Computed values

Formula & Symmetry & Theory & Result \\
\hline
AgCuPtO4 & Imma & r2SCAN+U & sizes of spin moments (with spin-orbit coupling, Ag) 0.15 μB; sizes of spin moments (with spin-orbit coupling, Cu) 0.55 μB \\
CrNi6Ga & P4/mmm & DFT (r2SCAN) & colour CIELAB (L*) 86; colour CIELAB (a*) 0.00; colour CIELAB (b*) 4; colour CIELAB (C*) 4 \\
RhPt & R-3m & DFT (r2SCAN) & unscreened plasma energy of free electrons 8.78 eV; least unscreened plasma energy over polarisations 8.58 eV; plasmonic quality −ε1/ε2 at 633 nm 1.4; sunlight absorbed by an opaque piece 16 %; daylight through a 10 nm film 13 %; width of hyperbolic range 0.00 eV \\
Ni14RuGe & Amm2 & DFT (r2SCAN) & formation energy 0.01 eV per atom \\
CaEu(CN$_{2}$)Cl$_{2}$ & Cm & DFT (r2SCAN) & nearest neighbours (C–N) 1.23 Å; nearest neighbours (Ca–N) 2.47 Å; nearest neighbours (Eu–N) 2.55 Å; nearest neighbours (Ca–Cl) 2.90 Å \\
tantalum vanadium carbide (TaV$_{3}$C) & Pnma & DFT (r2SCAN) & permittivity at 633 nm (ε1) 1.9; permittivity at 633 nm (ε2) 26 \\
Au8Zn3In2 & Cmmm & DFT (r2SCAN) & nearest neighbours (Au–Zn) 2.64 Å; nearest neighbours (Au–In) 2.85 Å \\
cesium tungsten fluoride (CsWF$_{6}$) & C2/c & r2SCAN+U shifted to the HSE06 gap & refractive index at 589 nm (along b) 1.55; refractive index at 589 nm (at 22° from a) 1.57; refractive index at 589 nm (at 13° from c) 1.57 \\
ordered LaGe$_{0.25}$Si$_{0.75}$ & Cm & DFT (r2SCAN) & shear modulus 43.0 GPa; Young's modulus 106 GPa; Poisson ratio 0.23; density 5.67 g/cm³; hydrostatic bulk modulus 63.7 GPa; universal anisotropy index 0.53 \\
Co2O3 & Pbca & r2SCAN+U & elastic constant (C44) 149 GPa; elastic constant (C55) 163 GPa; elastic constant (C66) 220 GPa \\
La$_{2}$RhIr$_{3}$ intermetallic & R$\bar{3}$m & DFT (r2SCAN) & states at the Fermi level 0.36 per eV per atom \\
magnesium zirconium sulfide (Mg$_{2}$ZrS$_{4}$) & Cmcm & r2SCAN with spin–orbit coupling & valence spin splitting 0.00 meV; valence spin splitting coefficient α 0.00 eV Å; conduction spin splitting 0.00 meV; conduction spin splitting coefficient α 0.00 eV Å \\
Co$_{5}$Al$_{6}$ intermetallic & Immm & DFT (r2SCAN) & shear modulus 112 GPa; Young's modulus 269 GPa; Poisson ratio 0.21; density 5.65 g/cm³; hydrostatic bulk modulus 152 GPa; universal anisotropy index 0.11 \\
AgZn$_{6}$Ga intermetallic & Amm2 & DFT (r2SCAN) & mean Bader charge (Ag) -0.35 e; mean Bader charge (Zn) 0.07 e; mean Bader charge (Ga) -0.07 e \\
(NH$_{3}$OH)$_{2}$TiF$_{6}$·2H$_{2}$O & P2$_{1}$/c & r2SCAN+U+rVV10 & energy above hull 126 meV/atom; density 2.14 g/cm³ \\
PtCd$_{4}$ intermetallic & Im$\bar{3}$m & DFT (r2SCAN) & colour CIELAB (L*) 86; colour CIELAB (a*) 1; colour CIELAB (b*) 5; colour CIELAB (C*) 6 \\